First-principles data

Q: What does DFT (r2SCAN) give for ordered In$_{0.5}$Al$_{1.5}$BP$_3$ in P3m1?
A: The lattice constant a is 3.680 Å and the lattice constant c is 18.69 Å.

Task: estimate the DFT (r2SCAN) result for Ru substituting for Li in LiNbO2 in P63/mmc (1 in 8).
Answer: lattice constant a 2.916 Å, lattice constant c 10.62 Å, mean distance from the doped site to its 6 nearest neighbours 2.222 Å and change in volume per atom 2.674 %

Task: estimate the hybrid DFT (HSE06) result for NaSrLaF6 in P3.
Answer: lattice constant a 6.223 Å and lattice constant c 3.845 Å

Task: estimate the DFT (r2SCAN) result for BaTiPt in P4/nmm.
Answer: lattice constant a 4.555 Å and lattice constant c 7.658 Å

Q: What does DFT (r2SCAN) give for a $\mathrm{Lu_{Ba}}$ center in Ba$_3$Ca$_3$As$_2$P$_4$ in P$\bar{6}$2m (11.1% Lu doping)?
A: The lattice constant a is 8.032 Å, the lattice constant c is 6.183 Å, the mean distance from the doped site to its 6 nearest neighbours is 2.991 Å and the change in volume per atom is -2.645 %.

Task: estimate the DFT (r2SCAN) result for V$_5$W$_3$ in Cmmm.
Answer: lattice constant a 8.460 Å, lattice constant b 8.800 Å, lattice constant c 3.063 Å, density 11.74 g/cm³, mean distance to the nearest neighbour 2.611 Å and mean distance from V to its 8 nearest neighbours 2.642 Å

Task: estimate the DFT-PBEsol result for a $\mathrm{In_{Ge}}$ center in GeTe$_2$ in I$\bar{4}$2d (25% In doping).
Answer: lattice constant a 5.755 Å, lattice constant c 11.56 Å, mean distance from the doped site to its 4 nearest neighbours 2.791 Å and change in volume per atom 0.132 %

Task: estimate the DFT (r2SCAN) result for a $\mathrm{Al_{In}}$ center (site 2 of 3) in Ag$_2$In$_5$ in I4/mmm (substitution level 1/25) (remark: doubtful: the k-mesh, or the interpolation on it, may be too coarse).
Answer: lattice constant a 3.175 Å and lattice constant c 32.00 Å

Q: What does DFT-PBEsol give for Sn substituting for Pt (site 3 of 4) in NbPt3 in P21/m (1 in 24)?
A: The lattice constant a is 4.896 Å, the lattice constant b is 5.528 Å, the lattice constant c is 9.369 Å, the mean distance from the doped site to its 12 nearest neighbours is 2.845 Å and the change in volume per atom is 1.182 %.

Task: estimate the r2SCAN+D3(BJ) result for a $\mathrm{K_{Sr}}$ center (site 2 of 2) in Sr$_3$Bi$_2$S$_4$Te$_2$ in R$\bar{3}$m (substitution level 1/9).
Answer: lattice constant a 4.250 Å, lattice constant c 61.69 Å, mean distance from the doped site to its 6 nearest neighbours 3.139 Å and change in volume per atom -0.657 %

Q: What does r2SCAN+rVV10 give for a $\mathrm{Tl_{Sn}}$ center in SnSb$_2$Te$_4$ in R$\bar{3}$m (substitution level 1/4)?
A: The lattice constant a is 4.328 Å, the lattice constant c is 41.83 Å, the mean distance from the doped site to its 6 nearest neighbours is 3.198 Å and the change in volume per atom is -0.822 %.

Task: estimate the DFT (r2SCAN) result for a $\mathrm{Pd_{Pt}}$ center in Pt$_2$In$_3$ in P$\bar{3}$m1 (substitution level 1/18).
Answer: lattice constant a 4.579 Å, lattice constant c 5.543 Å, mean distance from the doped site to its 11 nearest neighbours 2.899 Å and change in volume per atom -0.004 %

Q: What does DFT (r2SCAN) give for a $\mathrm{C_{N}}$ center in Ga$_3$AlN$_3$P in R3m (substitution level 1/12)?
A: The lattice constant a is 6.689 Å, the lattice constant c is 8.275 Å, the mean distance from the doped site to its 4 nearest neighbours is 2.048 Å and the change in volume per atom is 0.609 %.

Q: What does DFT (r2SCAN) give for Sr2MgCu3As4 in C222?
A: The lattice constant a is 6.127 Å, the lattice constant b is 6.159 Å and the lattice constant c is 10.41 Å.

Q: What does DFT (r2SCAN) give for an O-for-N substitution (O_N) in AuLi7N2 in Cmmm (1 of 12 replaced)?
A: The lattice constant a is 6.342 Å, the lattice constant b is 10.38 Å, the lattice constant c is 3.832 Å, the mean distance from the doped site to its 7 nearest neighbours is 1.987 Å and the change in volume per atom is -1.013 %.

Task: estimate the DFT (r2SCAN) result for FeCo$_2$Ni in P3m1.
Answer: lattice constant a 2.480 Å and lattice constant c 24.60 Å